Q: What does r²SCAN+rVV10 give for C5H9CdClN2S3 [P-1, No. 2]?
A: The hole effective mass at 9° from the normal to the bc plane is 3.6 m₀, the effective mass of holes at 11° to the ab-plane normal is 8.2 m₀ and the hole mass m_h at 4° off the b-axis is 16 m₀.

Task: estimate the r²SCAN + SOC result for K2ThBr6 [P21/c].
Answer: valence-band spin-splitting energy 0.00 meV, linear-in-k valence-band spin-splitting parameter 0.00 eV Å, conduction-electron spin splitting 0.00 meV and conduction-band spin-splitting constant α 0.00 eV Å

Task: estimate the r2SCAN result for YFe2Si2 [I4/mmm, No. 139].
Answer: magnetic polarization J 0.75 T and spin polarization of the density of states at the Fermi level 13 %

Q: What does r²SCAN+rVV10 give for K2AgGeBr6 [P21/c, No. 14]?
A: The Ag 4d partial density of states at the Fermi level per eV per Ag atom is 0.14, the Ge 4s partial density of states at the Fermi level per eV per Ge atom is 0.43, the Ge 4p partial density of states at the Fermi level per eV per Ge atom is 0.032 and the Br 4p partial density of states at the Fermi level per eV per Br atom is 0.18.

Q: What does HSE06 give for NiMnF6 [R-3, No. 148]?
A: The max. abs. magnetic moment per Mn atom (within atomic spheres) is 2.58 μB and the max. abs. magnetic moment per Ni atom (within atomic spheres) is 1.76 μB.

Task: estimate the r²SCAN+U+rVV10 result for Cs3CoBr5 [I4/mcm, No. 140].
Answer: effective mass of conduction electrons within the a–b plane 47 m₀ and electron effective mass along c 7.5 m₀

Task: estimate the r²SCAN+rVV10 result for C2H18F6N8O2Si [P-1, No. 2].
Answer: shear modulus 6.1 GPa, Young's modulus (Y) 16.9 GPa, negative ratio of transverse to axial strain 0.38, calculated density 1.79 g/cc, modulus of hydrostatic compression 20.3 GPa and elastic anisotropy (universal index) 7.2

Q: What does r²SCAN+rVV10 give for C8H3ClN4S4 [P21/c, No. 14]?
A: The number of electrons in occupied 3p states per S atom is 3.7, the normalized first moment of the occupied S 3p projected density of states about the VBM is -5.19 eV, the number of electrons in occupied 3p states per Cl atom is 5.0 and the normalized first moment of the occupied Cl 3p projected density of states about the VBM is -5.15 eV.

Q: What does r2SCAN give for Pd3Cu13 [Amm2, No. 38]?
A: The computed energy gap is 0.00 eV.

Q: What does r²SCAN+U give for Na4CuPoO6 [C2/c, No. 15]?
A: The Cu–O nearest-neighbor distance is 1.99 Å, the Po–O nearest-neighbor distance is 2.00 Å and the Na–O nearest-neighbor distance is 2.24 Å.

Q: What does r²SCAN+rVV10 give for C5H7N3O2 [P-1, No. 2]?
A: The E above hull is 281 meV atom⁻¹, the E_coh is 4.64 eV per atom and the calculated density is 1.59 g/cc.

Q: What does GW (G₀W₀@r²SCAN) give for AgAlTeSe [Cc, No. 9]?
A: The computed minimum direct band gap is 2.40 eV, the VBM quasiparticle weight Z is 0.78, the Z_CBM is 0.80, the computed energy gap including spin-orbit interaction is 2.32 eV and the computed direct band gap with SOC is 2.32 eV.